Computed values

Compound	Symmetry	System	Theory	Remark	Result
free-standing 2H-WSe$_{2}$ monolayer with an adsorbed Ca atom	-	-	rev-vdW-DF2	such values missed their lab check	transition level above valence band (+2/+1) -0.12 eV; transition level below conduction band (+2/+1) 1.72 eV; transition level relative to the vacuum level (+2/+1) -5.43 eV; transition level above valence band (+1/0) 0.98 eV; transition level below conduction band (+1/0) 0.62 eV; transition level relative to the vacuum level (+1/0) -4.33 eV
4H-SiC	-	Al$_\text{Si}$–Al$_\text{Si}$ pair, on the quasi-cubic site of Si and the quasi-cubic site of Si, net spin 2 μB at charge 0 and 1 μB at charge -1, in a metastable form at charge -1	DD-r²SCAN	the spin is unsure	transition level above valence band (0/-1) 0.25 eV; transition level below conduction band (0/-1) 3.25 eV
ZnO	-	vanadium-on-Zn substitution, in its lowest form at each charge	r2SCAN meta-GGA	not checked against measurements	transition level above valence band (+3/+2) 0.20 eV; pressure coefficient of the transition level's height above the valence band (+3/+2) -49 meV/GPa; pressure coefficient of the transition level's depth below the conduction band (+3/+2) 60 meV/GPa
rhombohedral LaAlO$_{3}$	-	Mo$_\text{i}$	G0W0 from r²SCAN + r²SCAN relaxation energies	a lower state may be missing; less sure for a partly filled d or f shell; r2SCAN misplaces the host's 4f levels; a charge may not be stable; the host's gap may be too narrow; not converged with the cell's size; not checked against measurements	transition level above valence band (-1/-2) 5.69 eV
HfSiO4	I41/amd	Mn on Hf's site, net spin 4 μB at charge -1 and 5 μB at charge -2	HSE06 hybrid DFT	-	transition level above valence band (-1/-2) 2.95 eV; transition level below conduction band (-1/-2) 4.29 eV
MgO	-	Sc$_\text{Mg}$, net spin 0 μB at charge +1 and 1 μB at charge 0	DD-r²SCAN	-	transition level above valence band (+1/0) 7.32 eV; transition level below conduction band (+1/0) 1.30 eV
extra Pt atom in organosilicate glass (SiCOH) with CH$_{2}$ as a quarter of its bridges	-	mean over cells' lowest sites	r²SCAN+rVV10 on r²SCAN geometries	not checked against measurements; the glass is a bond-switching model	transition level above valence band (+2/+1) 0.21 eV; transition level above valence band (+1/0) 0.78 eV; transition level above valence band (0/-1) 4.55 eV
cubic diamond (C)	-	Ge$_\text{C}$–Mg$_\text{C}$ pair, net spin 1 μB at charge +1 and 0 μB at charge 0	HISS	it has rearranged away from the named sites; this method missed its lab check	transition level above valence band (+1/0) 0.70 eV; transition level below conduction band (+1/0) 5.32 eV
rhombohedral Bi$_{2}$Te$_{3}$	-	C$_\text{i}$	HSE06 hybrid DFT	a lower state may be missing; spin-orbit coupling matters here, and is left out; a charge may not be stable; this method missed its lab check	transition level above valence band (+4/+3) 0.24 eV; transition level above valence band (+3/+2) 0.26 eV
MgZn$_{3}$Se$_{4}$	P-43m	Zr$_\text{Zn}$, an ordered alloy	DD-RSH-CAM	less sure for a partly filled d or f shell	transition level above valence band (+2/+1) 1.72 eV; transition level below conduction band (+2/+1) 1.65 eV; transition level above valence band (+1/0) 2.79 eV; transition level below conduction band (+1/0) 0.58 eV
GaAl$_{7}$N$_{8}$	Cm	C$_\text{N}$, an ordered alloy, on the 2a site with 3 Al + 1 Ga neighbours at a mean 1.91 Å	r²SCAN with HSE06 band edges	a charge may not be stable; an unsure finite-size correction; may be too deep; the host's gap may be too narrow; this method missed its lab check	transition level above valence band (+3/+2) 0.02 eV; transition level below conduction band (+3/+2) 5.21 eV
Si$_{2}$CN$_{4}$	Aea2	Sc$_\text{Si}$	DD-RSH-CAM	less sure for a partly filled d or f shell; a charge may not be stable; the carriers may be the host's own; this method missed its lab check	transition level above valence band (-1/-2) 7.24 eV; transition level below conduction band (-1/-2) 0.22 eV
an adatom of In on free-standing monolayer 1T-PtS2	-	-	dielectric-dependent range-separated hybrid r²SCAN	depends on the cell's size; the defect holds the carrier little better than the perfect sheet does; a charge is only barely stable; such values missed their lab check	transition level above valence band (0/-1) 2.99 eV; transition level below conduction band (0/-1) 0.17 eV; transition level relative to the vacuum level (0/-1) -4.28 eV
macedonite (PbTiO$_{3}$)	-	Mo$_\text{i}$	DD-RSH-CAM	a lower state may be missing; less sure for a partly filled d or f shell; a charge may not be stable; this method missed its lab check	transition level above valence band (+2/+1) 2.63 eV; transition level below conduction band (+2/+1) 1.23 eV; transition level above valence band (+1/0) 2.78 eV; transition level below conduction band (+1/0) 1.08 eV
InAl$_{3}$P$_{4}$	P-43m	Cr$_\text{Al}$, an ordered alloy	HSE06 hybrid DFT	less sure for a partly filled d or f shell; a charge may not be stable; the host's gap may be too narrow; this method missed its lab check	transition level above valence band (-1/-2) 2.38 eV; transition level below conduction band (-1/-2) 0.02 eV
GaP	-	Ir$_\text{Ga}$, net spin 0 μB at charge 0 and 1 μB at charge -1, in a metastable form at charge -1	r2SCAN meta-GGA	the spin is unsure; this method missed its lab check	transition level above valence band (0/-1) 1.03 eV; transition level below conduction band (0/-1) 0.82 eV
β-Si$_{3}$N$_{4}$	P6$_{3}$/m	C$_\text{N}$–C$_\text{Si}$ pair, in its lowest form at each charge	r2SCAN meta-GGA	its two charges lie on unlike sites or axes; not checked against measurements	transition level above valence band (0/-1) 1.58 eV; pressure coefficient of the transition level's height above the valence band (0/-1) 36 meV/GPa; pressure coefficient of the transition level's depth below the conduction band (0/-1) -22 meV/GPa
GaN	-	Ta$_\text{i}$, net spin 1 μB at charge +2 and 0 μB at charge +1, in a metastable form at charge +2	HISS	the same atoms are lower as another defect; this method missed its lab check	transition level above valence band (+2/+1) 2.36 eV; transition level below conduction band (+2/+1) 1.70 eV
zinc-blende BN	-	vanadium-on-B substitution	HSE06 hybrid DFT	less sure for a partly filled d or f shell; the host's gap may be too narrow; this method missed its lab check	transition level above valence band (+1/0) 1.91 eV; transition level below conduction band (+1/0) 3.88 eV; transition level above valence band (0/-1) 5.45 eV; transition level below conduction band (0/-1) 0.34 eV
Mg$_{3}$CdTe$_{4}$	P-43m	C$_\text{Cd}$, an ordered alloy	G0W0 from r²SCAN + r²SCAN+rVV10 relaxation energies	spin-orbit coupling matters here, and is left out; a charge may not be stable; the host's gap may be too narrow; not converged with the cell's size; not checked against measurements	transition level above valence band (0/-1) 2.71 eV; transition level above valence band (-1/-2) 2.73 eV
ZnSe	-	V$_\text{Se}$, in its lowest form at each charge	HSE06 hybrid DFT	not checked against measurements	transition level above valence band (+2/0) 1.58 eV; pressure coefficient of the transition level's height above the valence band (+2/0) -150 meV/GPa; pressure coefficient of the transition level's depth below the conduction band (+2/0) 222 meV/GPa
paraguanajuatite (Bi$_{2}$Se$_{3}$)	-	Ta$_\text{Bi}$	r²SCAN+rVV10 with HSE06 band edges + a hydrogenic model with r²SCAN's band mass	spin-orbit coupling matters here, and is left out; less sure for a partly filled d or f shell; this method missed its lab check	transition level above valence band (+2/+1) 0.80 eV; transition level below conduction band (+2/+1) 0.00 eV; transition level above valence band (+1/0) 0.81 eV; transition level below conduction band (+1/0) 0.00 eV
Zn2SnO4	P4122	Ru on Sn's site	r²SCAN with HSE06 band edges	not converged with the cell's size; less sure for a partly filled d or f shell; the carriers may be the host's own; a charge may not be stable; the host's gap may be too narrow	transition level above valence band (+2/+1) 0.55 eV; transition level below conduction band (+2/+1) 2.72 eV
Ga$_{3}$AlP$_{4}$	P-43m	Pt$_\text{Al}$, an ordered alloy	HSE06 hybrid DFT	spin-orbit coupling matters here, and is left out; less sure for a partly filled d or f shell; a lower state may be missing; a charge may not be stable	transition level above valence band (+1/0) 0.75 eV; transition level below conduction band (+1/0) 1.54 eV; transition level above valence band (0/-1) 0.91 eV; transition level below conduction band (0/-1) 1.38 eV
bixbyite In$_{2}$O$_{3}$	Ia-3	Ge$_\text{In}$–N$_\text{O}$ pair, in its lowest form at each charge	DD-r²SCAN	its two charges lie on unlike sites or axes; not checked against measurements	transition level above valence band (+3/0) 1.96 eV; pressure coefficient of the transition level's height above the valence band (+3/0) -26 meV/GPa; pressure coefficient of the transition level's depth below the conduction band (+3/0) 62 meV/GPa
rhombohedral BaTiO$_{3}$	-	Zn$_\text{i}$	r²SCAN with HSE06 band edges + a polaron self-interaction correction	a lower state may be missing; the host's gap is unsure	transition level above valence band (+2/+1) 3.54 eV; transition level below conduction band (+2/+1) 0.42 eV
InGaZnO4	P2/m	Sn on Ga's site next to a vacancy of Ga, with its cations ordered, net spin 1 μB at charge -1 and 0 μB at charge -2	DD-r²SCAN	one charge is never the lowest (negative U)	transition level above valence band (-1/-2) 1.96 eV; transition level below conduction band (-1/-2) 2.12 eV
monoclinic HfO$_{2}$	-	Lu$_\text{Hf}$–V$_\text{O}$ pair, on the O site with 3 Hf neighbours at a mean 2.08 Å, net spin 0 μB at charge -1 and 1 μB at charge -2	HISS	the pair isn't bound at some charges; this method missed its lab check	transition level above valence band (-1/-2) 6.36 eV; transition level below conduction band (-1/-2) 0.22 eV
one excess Sb atom in hydrogenated a-Si with 10% H	-	mean over cells' lowest sites	PBEsol on r²SCAN geometries	not checked against measurements; a learned potential made the glass; this method may prefer other sites; charge or spin leaves the guest in some cells; a charge between them is left out, as it didn't stay on the guest	transition level above valence band (+1/-1) 0.50 eV
2H-MoTe$_{2}$	P6$_{3}$/mmc	vanadium-on-Mo substitution	HSE06 hybrid DFT	less sure for a partly filled d or f shell; this method missed its lab check	transition level above valence band (0/-1) 0.30 eV; transition level below conduction band (0/-1) 0.91 eV
Al7BN8	Cm	Nb on B's site, an ordered alloy	DD-RSH-CAM	less sure for a partly filled d or f shell	transition level above valence band (+2/+1) 2.88 eV; transition level below conduction band (+2/+1) 3.02 eV; transition level above valence band (+1/0) 3.56 eV; transition level below conduction band (+1/0) 2.33 eV
α-quartz SiO$_{2}$	-	V$_\text{O}$–V$_\text{O}$ pair, net spin 1 μB at charge +3 and 0 μB at charge +2, in a metastable form at charge +2	HISS	one charge is never the lowest (negative U); an unsure charge correction; this method missed its lab check	transition level above valence band (+3/+2) 2.70 eV; transition level below conduction band (+3/+2) 6.27 eV